At the transition-state theory on ωB97M-V//r2SCAN+rVV10 level, the reaction Si2H6(g) + H* → SiH3* + SiH4(g) (exchange with a surface group; the molecule's Si atom gives one of its own H atoms to the leaving group, and takes the surface's) at a surface Si atom on H/Si(001)-(2×1) with ε∥ = +3.0% (2.51 nm² cell) (remark: not checked against measurements) shows a log10(k/s⁻¹) from the adsorbed state at 800 °C of 4.3 and a log10(k/s⁻¹) from the adsorbed state at 1000 °C of 5.6.
According to transition-state theory on r2SCAN+rVV10, the reaction H* + H* → H2(g) (recombinative desorption) at two neighbouring rebonded atoms at a step's foot (Ge-H and Ge-H) on otherwise Cl-passivated Si(001)-2×1 surface with rebonded SB steps (4.73 nm² cell) (remark: this method missed its lab check on barriers; a state with two lone dangling bonds may have a lower, spin-polarized form) has a log10 k (k in s⁻¹) at 400 °C of 2.0, a log10 k (k in s⁻¹) at 600 °C of 4.8, a log10 k (k in s⁻¹) at 800 °C of 6.6 and a log10 k (k in s⁻¹) at 1000 °C of 7.9.
At the transition-state theory on rev-vdW-DF2//r2SCAN+rVV10 level, the reaction O-Si(nPr)Cl2* + H2O + H2O → O-Si(nPr)Cl(OH)* + HCl + H2O (co-reactant's ligand exchange; following O-H* + Si(nPr)Cl3 → O-Si(nPr)Cl2* + HCl; the grafted Si is bonded to one O of the surface) on α-cristobalite SiO2(101) with 4.9 single silanols per nm² (1.63 nm² cell) (remark: r2SCAN+rVV10 missed its lab check on barriers; a higher saddle may lie on the way; a lower path may exist) shows a log10(k/s⁻¹) from the adsorbed state at 100 °C of 1.2, a log10(k/s⁻¹) from the adsorbed state at 200 °C of 3.8, a log10(k/s⁻¹) from the adsorbed state at 300 °C of 5.5 and a log10(k/s⁻¹) from the adsorbed state at 400 °C of 6.8.
At the transition-state theory on r2SCAN+rVV10 level, the reaction N-H* + SiH(NMe2)3 → N-Si(NMe2)3* + H2 (first ligand exchange) on β-Si3N4(0001) with 6.0 NH2 and 6.0 NH per nm² (1.50 nm² cell) (remark: this method missed its lab check on barriers) shows a log10(k/s⁻¹) from the adsorbed state at 100 °C of -12.2, a log10(k/s⁻¹) from the adsorbed state at 200 °C of -7.0, a log10(k/s⁻¹) from the adsorbed state at 300 °C of -3.6 and a log10(k/s⁻¹) from the adsorbed state at 400 °C of -1.2.